DFT results

Compound  Case  Method  Remark  Result
clean (100) surface of TiN  reaction LaCp3 → C15H14La* + H* (by C-H scission, on the surface's metal atoms; LaCp3 = tris(cyclopentadienyl)lanthanum) at a full inhibitor layer of aniline (bound by aniline → C6H6N* + ½ H2; 4.5 per nm²), 1.78 nm² cell, gas at 10 Pa  transition-state theory on optB88-vdW//r2SCAN+rVV10  not checked against measurements; other bonds change too; with estimated vibrations  log k_b (base 10, backward reaction, s⁻¹) at 250 °C 12.7; log10 of the reactive sticking probability at 250 °C -24.5
clean tungsten (110) surface  reaction Si(OH)(OtBu)3 → Si(OtBu)3* + OH* (Si(OH)(OtBu)3 = tris(tert-butoxy)(hydroxy)silane) at a full inhibitor layer of (dimethylamino)trimethylsilane (bound by SiMe3(NMe2) → SiC5H14N* + ½ H2; 2.0 per nm²), 1.48 nm² cell, gas at 10 Pa  transition-state theory on rev-vdW-DF2//r2SCAN+rVV10  not checked against measurements; a product has no bond to the surface, and might desorb; an unconfirmed saddle; its electronic state is in doubt; other bonds change too; with estimated vibrations  log k_b (base 10, backward reaction, s⁻¹) at 250 °C -15.5
clean ruthenium (0001) surface  reaction Ru(EtCp)2 → C14H17Ru* + H* (by C-H scission; Ru(EtCp)2 = bis(ethylcyclopentadienyl)ruthenium) at a full inhibitor layer of pinacolborane (bound by HBpin → BC6H12O2* + ½ H2; 2.5 per nm²), less one molecule per cell,, 1.57 nm² cell, gas at 10 Pa  transition-state theory on rev-vdW-DF2//r2SCAN+rVV10  not checked against measurements; a spectator ligand has slipped on or left its metal; an unconfirmed saddle; with estimated vibrations  log k_b (base 10, backward reaction, s⁻¹) at 250 °C 7.7
clean copper (111) surface  reaction Ru(EtCp)(dmpd) → C14H19Ru* + H* (by C-H scission; Ru(EtCp)(dmpd) = (2,4-dimethylpentadienyl)(ethylcyclopentadienyl)ruthenium) at a full inhibitor layer of 3-hexyne (bound by hexyne → C6H9* + ½ H2; 2.7 per nm²), 1.48 nm² cell, gas at 10 Pa  transition-state theory on r2SCAN+rVV10  not checked against measurements; a product has no bond to the surface, and might desorb; an unconfirmed saddle; the inhibitors move aside, over an unknown barrier; with estimated vibrations  log k_b (base 10, backward reaction, s⁻¹) at 250 °C 8.0